First-principles data

We ran r²SCAN on Hf5NbN6 in R32 and found that its lattice constant a is 5.400 Å and its unit-cell edge length c is 16.32 Å.
We ran r2SCAN+D3(BJ) on WVS2Se2 in P1 (remark: doubtful: the cell's symmetry or starting geometry may have kept it from a lower structure) and found that its N(E) within ~0.4 eV of EF is 0.501 states/eV per atom.